Calculated properties

InGaZnO4 (amorphous, low density, 5.24 g/cm³), O atom (neighbours Ga at 1.89 Å (which has 4 O), Ga at 2.00 Å (3 O), In at 2.16 Å (5 O); 2.86 Å from the defect) at an O vacancy (charge 0; the missing O was bonded to 1 Ga and 2 Zn; nearest metals Ga at 1.4 Å, Zn at 1.6 Å, Zn at 2.4 Å, Zn at 3.2 Å and In at 3.5 Å)
functional: LAK on r2SCAN geometries
remark: such values missed their lab check; a learned potential made the glass; the sign means little, as η is near 1
electric quadrupole coupling constant C_Q of the O-17 nucleus: 5.73 MHz
quadrupole asymmetry parameter η: 0.93